Formula & Symmetry & System & expt. & Functional & Remark & Result \\
\hline
Au$_{4}$Sr$_{3}$Sb$_{2}$ (010) & C2/m & Au4Sr3Sb2 termination above Au4Sr3Sb2 & - & r2SCAN+rVV10 & - & mean in-plane tensile surface stress 1.0 N/m \\
tellurium pentoxide (Te$_{2}$O$_{5}$) & P2$_{1}$ & N replacing O, 2a site at (0.03, 0.65, 0.1) & - & DFT-HSE06 & - & charge-state transition level (3+/2+) referenced to the VBM 0.66 eV; charge-state transition level (3+/2+) under the CBM 2.50 eV; acceptor ionization energy (0/-) 1.60 eV; charge-state transition level (0/-) under the CBM 1.56 eV \\
ScPSe$_{2}$S$_{2}$ (001) & P$\bar{1}$ & S termination above Se, from the bulk band edges & - & r2SCAN+rVV10 & - & electron affinity 4.76 eV \\
Ti$_{2}$SeS$_{3}$ & Pm & - & - & r2SCAN+rVV10 & - & interlayer distance in the bulk crystal 5.86 angstrom; shortest interlayer contact 3.51 angstrom \\
GaH$_{2}$P$_{3}$O$_{10}$·2H$_{2}$O & P2/c & - & - & r2SCAN+rVV10 & - & ΔH$_{f}$ -1.83 eV/atom \\
Cu$_{2}$SiSe$_{2}$S (110) & Cmc2$_{1}$ & SiSeS termination above Cu & - & DFT-r2SCAN & - & E$_{surf}$ 0.35 J m⁻² \\
MoNa$_{4}$O$_{2}$N$_{2}$ (011) & P$\bar{1}$ & Na termination above Na and N, from the bulk band edges & - & DFT-HSE06 & - & electron affinity 0.50 eV \\
Sc5TaC4 & C2/m & - & - & DFT-r2SCAN & - & ΔH$_{f}$ -0.68 eV/atom \\
Au$_{2}$BaGeS$_{4}$ (010) & C222$_{1}$ & Ba termination above 2 S & - & DFT-r2SCAN & - & outward relaxation of surface Ba atoms relative to the slab center -0.67 angstrom \\
strontium lanthanum gallate (SrLaGaO$_{4}$) & I4mm & La on the Sr site, in the growth environment that most promotes this defect & - & r2SCAN with HSE06 band edges & further charges may be stable & formation energy (charge +1, Fermi level at VBM) -3.15 eV; formation energy (charge 0, Fermi level at VBM) 1.62 eV \\
baddeleyite-type hafnium(IV) oxide & - & W–Ba complex ($\mathrm{W_{Hf}}$–$\mathrm{Ba_{Hf}}$) & - & PBE0 & some electrons of Ba_Hf–W_Hf(-3) may be the host's own & charge-state transition level (2-/3-) referenced to the VBM 5.91 eV \\
MoW$_{2}$Ta (011) & Immm & Ta termination above W & - & DFT-r2SCAN & - & E$_{vac}$ − E$_{F}$ 3.80 eV \\
Ba2CaAl2P4 & C2/m & La on Ba's site & - & DD-RSH-CAM & - & charge-state transition level (+/0) referenced to the VBM 1.11 eV; donor ionization energy (+/0) 0.02 eV \\
TaCsB$_{2}$O$_{6}$ & Pmn2$_{1}$ & Ti replacing Ta & - & r2SCAN with HSE06 band edges & further charges may be stable & zero-phonon line for electron capture in charge state 0 3.57 eV; Franck-Condon shift d$_{FC}$ for capture of an electron by a center of charge 0 1.55 eV; ⟨ħω⟩ (e⁻ capture, initial q = 0) 71 meV; lower bound on the electron–phonon coupling strength (Huang–Rhys S) for electron capture at defect charge 0 22.0; classical energy barrier to non-radiative electron capture by the defect in charge state 0 0.65 eV; emission peak energy for radiative electron capture in charge state 0 2.01 eV \\
Ga3AlN4 & Pm & (011) surface, ending in GaAlN2 over Ga2N2, from the bulk band edges & - & DFT-HSE06 & - & electron affinity 2.71 eV \\
Fe$_{4}$YSi (110) & Cmmm & Fe termination above FeSi and, on the other side, YFe termination above Fe & - & DFT-r2SCAN & - & mean specific surface energy 1.94 J m⁻²; directionally averaged mean tensile surface stress f 1.3 N/m \\
copper indium disulfide (CuInS$_{2}$) & Pna2$_{1}$ & (100) surface, CuInS termination above S, from the bulk band edges & CuInS2 (chalcopyrite, I-42d): electron affinity = 4.04 eV & DFT-r2SCAN & - & electron affinity 4.75 eV \\
Na$_{3}$YC$_{3}$O$_{9}$ (010) & Ama2 & 2 O termination above 2 O and 2 O, from the bulk band edges & - & DFT-r2SCAN & - & ionization potential 7.27 eV \\
AlGa$_{3}$O$_{6}$ (010) & P$\bar{1}$ & 2 O termination above GaAlO$_{2}$, from the bulk band edges & - & DFT-HSE06 & - & electron affinity 3.29 eV \\
yttrium oxide fluoride (YOF) & P2$_{1}$/c & Mg replacing Y & - & r2SCAN with HSE06 band edges & - & no. of unpaired electrons for defect charge 0 1; no. of unpaired electrons for defect charge -1 0.00 \\
NiYB$_{4}$ (110) & I4/mmm & a half-occupied layer of B termination above B and Y and, on the other side, a half-occupied layer of B termination above Ni & - & DFT-r2SCAN & - & mean specific surface energy 2.49 J m⁻²; directionally averaged mean tensile surface stress f 2.1 N/m \\
Ni$_{11}$Zn$_{2}$O$_{13}$ (011) & Immm & a half-occupied layer of O termination above Ni, O, Ni, O, Ni, O, Zn, O, Ni, O, Ni, O, Ni, O and Ni, from the bulk band edges & - & r2SCAN+U & - & ionization potential 5.47 eV \\
Pd$_{21}$Mn$_{11}$ (100) & P4/mmm & MnPd$_{7}$ termination above Mn$_{4}$Pd$_{4}$ and, on the other side, Mn$_{4}$Pd$_{4}$ termination above Mn$_{2}$Pd$_{6}$ & - & DFT-r2SCAN & - & mean specific surface energy 1.65 J m⁻²; directionally averaged mean tensile surface stress f 1.7 N/m \\
beta-V$_{3}$S (110) & - & V termination above 2 V & - & DFT-r2SCAN & - & E$_{vac}$ − E$_{F}$ 3.31 eV \\
Ca4Bi2O & I4/mmm & neutral O vacancy, O-rich & - & r2SCAN+rVV10 & - & formation energy before relaxation 6.91 eV; net moment change 0.0 μ_B \\
In$_{2}$Se$_{5}$ & C2/c & - & - & DFT-HSE06 & - & calculated bandgap in the monolayer limit 2.43 eV \\
Ir$_{3}$Mo & P6$_{3}$/mmc & Ir–Mo antisite pair, charge: 0 & - & DFT-r2SCAN & - & swap energy ΔE$_{swap}$ for two nearby atoms 1.34 eV \\
Hg$_{0.933}$V$_{0.067}$Se & F$\bar{4}$3m & random solid solution & - & r2SCAN+rVV10 & - & mean magnitude of m$_{s}$(V) inside atomic spheres 2.10 μ_B \\
bixbyite diindium trioxide & - & O–Si complex ($\mathrm{O_{i}}$–$\mathrm{Si_{In}}$) & - & DFT-HSE06 & shallow levels aren't counted & max. stable charge state 3 e; minimum stable charge -1 e \\
calcium difluoride (CaF$_{2}$) & Fm$\bar{3}$m & $\mathrm{Si_{i}}$ migration, fluorite-type, q = +4 & - & DFT-HSE06 & 8 of the search's elastic bands or relaxations gave no result, which could hide a lower path; r2SCAN's barrier changed by -0.53 eV from the smaller supercell to the larger, so it may not be converged in the cell's size; Not every hop of the path was converged in the final supercell; The lowest form's or the saddle's largest moves, in the smaller cell and then in HSE06, add up to over 0.8 Å, so HSE06's value is less sure & three-dimensional migration energy 1.78 eV \\
MgCdZn2Se4 & I-42m & Zn vacancy & - & r2SCAN+rVV10 with HSE06 band edges & further charges may be stable & charge-state transition level (2+/0) referenced to the VBM 0.36 eV; charge-state transition level (2+/0) under the CBM 2.08 eV; charge-state transition level (-/2-) referenced to the VBM 1.24 eV; charge-state transition level (-/2-) under the CBM 1.20 eV \\
zirconium titanate (ZrTiO$_{4}$) & P2/c & O vacancy, at (x, y, z) = (0.24, 0.08, 0.59), Wyckoff 4g & - & r2SCAN with HSE06 band edges & further charges may be stable & zero-phonon line (ZPL) for hole capture at q = +1 3.68 eV; lattice reorganization energy λ (h⁺ capture, initial q = +1) 0.83 eV; mean phonon energy of the q → q + 1 hole-capture transition with q = +1 61 meV; S (Huang–Rhys, lower bound) for h⁺ capture at q = +1 13.5; classical barrier for nonradiative hole capture in charge state +1 2.46 eV; free-to-bound emission peak (radiative hole capture, initial q = +1) 2.85 eV \\